formula & symmetry & method & result \\
\hline
Y4AgZn3 & P4/mmm & r²SCAN & states at the Fermi level per eV per atom of its element (Y 4d) 1.22; states at the Fermi level per eV per atom of its element (Ag 4d) 0.048; states at the Fermi level per eV per atom of its element (Zn 3d) 0.021 \\
Ta3AlB8 & P6/mmm & r²SCAN & states at the Fermi level per eV per atom of its element (Ta 5d) 0.63; states at the Fermi level per eV per atom of its element (Al 3p) 0.033; states at the Fermi level per eV per atom of its element (B 2p) 0.092 \\
HfPdAuIn & F-43m & r²SCAN & states at the Fermi level per eV per atom of its element (Hf 5d) 0.78; states at the Fermi level per eV per atom of its element (Pd 4d) 0.20; states at the Fermi level per eV per atom of its element (Au 5d) 0.11; states at the Fermi level per eV per atom of its element (In 5s) 0.024; states at the Fermi level per eV per atom of its element (In 5p) 0.29 \\
SrFeCoP2 & I-4m2 & r²SCAN & states at the Fermi level per eV per atom of its element (Sr 4d) 0.30; states at the Fermi level per eV per atom of its element (Fe 3d) 0.55; states at the Fermi level per eV per atom of its element (Co 3d) 0.34; states at the Fermi level per eV per atom of its element (P 3p) 0.19 \\
FeNi9Al2 & P4/mmm & r²SCAN & states at the Fermi level per eV per atom of its element (Fe 3d) 0.16; states at the Fermi level per eV per atom of its element (Ni 3d) 0.48; states at the Fermi level per eV per atom of its element (Al 3p) 0.13 \\
Ti6Ir2N & C2/m & r²SCAN & states at the Fermi level per eV per atom of its element (Ti 3d) 1.01; states at the Fermi level per eV per atom of its element (Ir 5d) 0.22; states at the Fermi level per eV per atom of its element (N 2p) 0.055 \\
Sr3Cu2TaO9 & P-3m1 & r²SCAN & states at the Fermi level per eV per atom of its element (Sr 4d) 0.010; states at the Fermi level per eV per atom of its element (Cu 3d) 0.54; states at the Fermi level per eV per atom of its element (Ta 5d) 0.038; states at the Fermi level per eV per atom of its element (O 2p) 0.46 \\
Ca2Rh3GaGe4 & P-4m2 & r²SCAN & states at the Fermi level per eV per atom of its element (Ca 3d) 0.36; states at the Fermi level per eV per atom of its element (Rh 4d) 0.68; states at the Fermi level per eV per atom of its element (Ga 4s) 0.039; states at the Fermi level per eV per atom of its element (Ga 4p) 0.20; states at the Fermi level per eV per atom of its element (Ge 4s) 0.039; states at the Fermi level per eV per atom of its element (Ge 4p) 0.46 \\
BaAg2Sb2 & P4/nmm & r2SCAN+rVV10 & states at the Fermi level per eV per atom of its element (Ba 5d) 0.22; states at the Fermi level per eV per atom of its element (Ag 4d) 0.094; states at the Fermi level per eV per atom of its element (Sb 5s) 0.029; states at the Fermi level per eV per atom of its element (Sb 5p) 0.54 \\
Sc2Ni2Sn & P4/mbm & r²SCAN & states at the Fermi level per eV per atom of its element (Sc 3d) 0.82; states at the Fermi level per eV per atom of its element (Ni 3d) 0.40; states at the Fermi level per eV per atom of its element (Sn 5s) 0.030; states at the Fermi level per eV per atom of its element (Sn 5p) 0.33 \\
Rb3ZnSn4 & Pmmn & r²SCAN & states at the Fermi level per eV per atom of its element (Zn 3d) 0.006; states at the Fermi level per eV per atom of its element (Sn 5s) 0.019; states at the Fermi level per eV per atom of its element (Sn 5p) 0.54 \\
ScAu & Cmcm & r²SCAN & states at the Fermi level per eV per atom of its element (Sc 3d) 1.09; states at the Fermi level per eV per atom of its element (Au 5d) 0.046 \\